{"compound": "RaPdF6", "space_group": "R-3", "system": "temperature: 300", "method": "r2SCAN meta-GGA", "lattice thermal conductivity along the most conductive direction at 300 K (BTE, r2SCAN) [W/m-K]": 3.71, "lowest directional κL at 300 K (r2SCAN) [W/m-K]": 1.76, "κL,max/κL,min (r2SCAN, 300 K)": 2.1, "κL (avg., isotopically pure, 300 K, r2SCAN-BTE) [W/m-K]": 2.41, "r2SCAN average phonon linewidth-to-frequency ratio at 300 K [%]": 2.9, "fractional contribution of intermode tunnelling to κph at T = 300 K from the phonon Boltzmann equation in r2SCAN [%]": 5}